Q: What does r2SCAN+rVV10 give for O₃ adsorbed on the clean α-Al₂O₃(11̄02) surface (non-dissociative adsorption, θ = 0.82 nm⁻²) (remark: the gap nearly closes, so it's sensitive to the cell and method)?
A: The d_min(O_ads-Al_surf) is 1.94 Å and the largest O-O bond length change, adsorbed minus free molecule is 0.070 Å.